Calculated properties

We ran ωB97M-V//PBE0-D3(BJ) on the gas-phase reaction Si(tBu)Cl3 → SiHCl3 + Me2C=CH2 (remark: not checked against measurements) and found that its heat of reaction at 298 K (ΔH, negative if exothermic) is 129.8 kJ mol⁻¹, its G(products) − G(reactants) at 298 K and 1 bar is 76 kJ mol⁻¹, its G(products) − G(reactants) at 500 K and 1 bar is 38 kJ mol⁻¹ and its G(products) − G(reactants) at 700 K and 1 bar is 1 kJ mol⁻¹.
We ran CCSD(T)//PBE0-D3(BJ) on the gas-phase reaction ZnCl(OEt) → ZnHCl + MeCHO (remark: not checked against measurements) and found that its heat of reaction at 298 K (ΔH, negative if exothermic) is 89.1 kJ mol⁻¹.
We ran ωB97M(2)//PBE0-D3(BJ) on the gas-phase reaction ZrMe4 + H2O → ZrMe3(OH) + CH4 (remark: not checked against measurements) and found that its heat of reaction at 298 K (ΔH, negative if exothermic) is -192.9 kJ mol⁻¹.
We ran CCSD(T)//PBE0-D3(BJ) on the gas-phase reaction CH2CHCHCHCCH → CH2CHCCCCH + H2 (remark: not checked against measurements) and found that its ΔH<sub>rxn</sub> at 298 K is 172.4 kJ mol⁻¹.